Calculated properties

Q: What does r2SCAN give for GeO (space group Cmce)?
A: The V/N is 15.4 Å³/atom.